First-principles data

## MgO, P incorporated on the O sublattice, net spin 1 μB at charge +2 and 2 μB at charge +1
DD-r2SCAN results
remark: one charge is never the lowest (negative U); a lower electronic state was found; one vibration describes it poorly; other motions may carry the capture; such barriers missed their lab check, and real ones can be far lower
Eb (Marcus), hole capture, q = +1: 0.00 eV

## monoclinic ordered Hf₀.₅Zr₀.₅O₂ (space group Pc), Pt incorporated on the Hf sublattice, net spin 1 μB at charge +1 and 0 μB at charge 0
HISS results
remark: the host also self-traps holes; such barriers missed their lab check, and real ones can be far lower
Eb (Marcus), hole capture, q = 0: 0.02 eV

## m-HfO₂, Si incorporated on the Hf sublattice, net spin 0 μB at charge 0 and 1 μB at charge -1, in a metastable form at charge 0
DFT-HSE06 results
remark: other motions may carry the capture; one vibration describes it poorly; the host also self-traps holes; from an extrapolated curve; such barriers missed their lab check, and real ones can be far lower
Eb (Marcus), hole capture, q = -1: 0.74 eV

## monoclinic ZrO2 (space group P21/c), Rh on Zr's site, net spin 3 μB at charge +2 and 2 μB at charge +1
DD-r2SCAN results
remark: the same atoms are lower as another defect; the carrier changes its orbital on the way; the host also self-traps holes; such barriers missed their lab check, and real ones can be far lower
Eb (Marcus), hole capture, q = +1: 0.01 eV

## Si, interstitial As, net spin 0 μB at charge +1 and 1 μB at charge 0
DFT-HSE06 results
remark: the carrier moves to other atoms on the way, and a lower barrier may exist; one vibration describes it poorly; such barriers missed their lab check, and real ones can be far lower
nonradiative electron capture barrier in the Marcus approximation, charge state +1 before capture: 0.16 eV

## zinc-blende SiGe (space group F-43m), Pt on Si's site, an ordered alloy, net spin 1 μB at charge +1 and 2 μB at charge 0
DFT-HSE06 results
remark: the same atoms are lower as another defect; the spin is unsure; such barriers missed their lab check, and real ones can be far lower
nonradiative electron capture barrier in the Marcus approximation, charge state +1 before capture: 0.98 eV
Eb (Marcus), hole capture, q = 0: 0.12 eV

## cubic In₂O₃, S incorporated on the O sublattice, net spin 0 μB at charge +4 and 1 μB at charge +3, in a metastable form at charge +4
DFT-HSE06 results
remark: the same atoms are lower as another defect; one charge is never the lowest (negative U); one vibration describes it poorly; the host also self-traps holes; from an extrapolated curve; such barriers missed their lab check, and real ones can be far lower
Eb (Marcus), hole capture, q = +3: 0.36 eV

## α-Al₂O₃, interstitial Rh, net spin 0 μB at charge +3 and 1 μB at charge +2, in a metastable form at charge +2
DD-r2SCAN results
remark: such barriers missed their lab check, and real ones can be far lower
nonradiative electron capture barrier in the Marcus approximation, charge state +3 before capture: 2.28 eV
classical hole trapping barrier from configuration-coordinate potential energy curves, defect charge +2 before capture: 1.53 eV
Eb (Marcus), hole capture, q = +2: 1.19 eV